DFT results

Y2CoTi2N5 in No. 166 was studied in r2SCAN meta-GGA, where its density equals 5.38 g/cm³, its energy above competing phases equals 204 meV/atom, its cohesive energy equals 6.02 eV/atom and its states at Fermi level equals 0.14 per eV per atom.
Measurements on Nb2O5 (phase not stated) find a density of 4.5 g/cm³ and a cohesive energy of 6.79 eV per atom. Within r2SCAN meta-GGA, Nb2O5 in No. 59 (no spin) is found to have a density of 4.49 g/cm³ and a cohesive energy of 6.75 eV/atom.
Within HSE06 hybrid DFT, perovskite ErScO3 is found to have a density of 7.20 g/cm³ and an energy above competing phases of 41 meV/atom.
Within r2SCAN meta-GGA, Mo7Si3 in Fmmm is found to have a density of 8.57 g/cm³, an energy above competing phases of 121 meV/atom, a cohesive energy of 5.58 eV/atom and a states at Fermi level of 0.50 per eV per atom.